DFT results

We ran r²SCAN+D3(BJ)-ATM on CsIS2O (Cm) and found that its mean electronic relative permittivity is 4.522 and its long-wavelength refractive index (mean over directions) is 2.127.

We ran r²SCAN+D3(BJ)-ATM on monoclinic Sc₂S₃ (C2/m) (-2.25% uniaxial strain along [010]) and found that its mean electronic relative permittivity is 7.224 and its long-wavelength refractive index (mean over directions) is 2.688.

When triclinic ordered Al₀.₇₅Ga₁.₂₅SiO₅ (P1) is calculated with r²SCAN+D3(BJ), the mean electronic relative permittivity is 2.892 and the long-wavelength refractive index (mean over directions) is 1.701.

We ran GGA-PBEsol on tetragonal MgIn₂Te₄ (I-42m) (remark: doubtful) and found that its mean electronic relative permittivity is 9.673 and its long-wavelength refractive index (mean over directions) is 3.110.

When Ba3Sn2O7 (Cmmm) is calculated with r²SCAN+D3(BJ), the mean electronic relative permittivity is 4.087 and the long-wavelength refractive index (mean over directions) is 2.022.

When orthorhombic AlTaO₄ (Cmmm) is calculated with SG4, the mean electronic relative permittivity is 4.677 and the long-wavelength refractive index (mean over directions) is 2.163.

When triclinic SrB₂SiS₆ (P1) (on the lattice of BaB2SiS6) is calculated with r²SCAN+D4, the mean electronic relative permittivity is 5.303 and the long-wavelength refractive index (mean over directions) is 2.303.

When monoclinic Sr₂GaBiO₆ (C2/m) (on the lattice of Sr2AuBiO6) is calculated with r²SCAN (remark: doubtful), the mean electronic relative permittivity is 4.492 and the long-wavelength refractive index (mean over directions) is 2.119.

When orthorhombic Li₂AgPSe₂S₂ (Fmm2) is calculated with GGA-PBEsol, the mean electronic relative permittivity is 6.355 and the long-wavelength refractive index (mean over directions) is 2.521.

When tetragonal K₄OBrI (I4mm) is calculated with GGA-PBEsol (remark: doubtful), the mean electronic relative permittivity is 2.918 and the long-wavelength refractive index (mean over directions) is 1.708.

We ran GGA-PBEsol on monoclinic LaCN₂Cl (P2₁/m) and found that its mean electronic relative permittivity is 4.907 and its long-wavelength refractive index (mean over directions) is 2.215.

We ran GGA-PBEsol on CuPbAsO4 (P-1) (+0.75% biaxial strain in the (001) plane) (remark: doubtful: a label or description may not fit the structure that was computed) and found that its mean electronic relative permittivity is 4.796.